{"compound": "aminated (001) surface of monoclinic HfO2 with bridging NH2 and OH densities of 3.8 and 3.8 nm⁻², respectively", "system": "reaction O-H* + HfCl4 → O-HfCl3* + HCl at a full inhibitor layer of aniline (bound by aniline + NH2* → C6H6N* + NH3; 3.8 per nm²), less one molecule per cell,, 1.06 nm² cell, gas at 10 Pa", "method": "transition-state theory on r2SCAN+rVV10", "remark": "not checked against measurements; from a constrained structure, not a true saddle; the products lie above the transition state; the slab has a lower form; with estimated vibrations", "common logarithm of the net per-site reaction rate in s⁻¹ at 150 °C, competition from other reactions ignored": 0.6, "common logarithm of the net per-site reaction rate in s⁻¹ at 250 °C, competition from other reactions ignored": 3.0, "common logarithm of the net per-site reaction rate in s⁻¹ at 350 °C, competition from other reactions ignored": 4.0}